When an InAlSb (6.25% In)/InAs heterostructure, coherently strained to (001)-oriented InAs is calculated with HSE06 + SOC, the electron barrier from the first layer into the second is -1.355 eV, the hole barrier from the first layer into the second is 0.289 eV, the theoretical first layer's gap is 1.366 eV and the theoretical second layer's gap is 0.300 eV.
We ran r2SCAN+rVV10 on a film of TaN(10-10) [P-6m2] on rhombohedral LiNbO3(11-20) and found that its shortest distance across is 2.02 Å and its interface dipole is 0.33 eV.
When W-for-Ti substitution at the C49-TiSi2(010)//Si(001) interface (0.84×10¹⁴/cm²) is calculated with DFT (r2SCAN) (remark: the contact is strongly strained; an idealized interface; this method failed its lab check), the segregation energy (from the interior of C49-TiSi2) is -0.90 eV.
We ran r2SCAN+rVV10 on a film of orthorhombic IrGe(101) on InSe(0001) [P63/mmc] (remark: this method failed a lab check: work of separation) and found that its work of separation is 0.38 J/m².
When a film of Pt(111) on GeO2(0001) (quartz type) is calculated with r2SCAN+rVV10 (remark: this method failed a lab check: a work of adhesion's change between two substrates), the work of separation is 0.47 J/m², the work of adhesion (at most twice the metal's surface energy) is 0.47 J/m² and the contact angle is 141 degrees.
When a crystalline IrRe/Al2O3 stack, with 4.5 interfacial O atoms per nm² is calculated with DFT (r2SCAN) (remark: a learned potential made the glass), the work function of the parted electrode is 5.862 eV and the unrelaxed work of separation is 1.782 J/m².
We ran r2SCAN with HSE06 band edges on a crystalline Mo3Ta/HfSiO4 stack (remark: a learned potential made the glass; doubtful) and found that its hole barrier is 4.334 eV.
When a film of CuAu(101) on MnP-type PtSi(111) is calculated with r2SCAN+rVV10, the work of separation is 2.24 J/m², the work of adhesion (at most twice the metal's surface energy) is 2.24 J/m² and the spacing is 1.84 Å.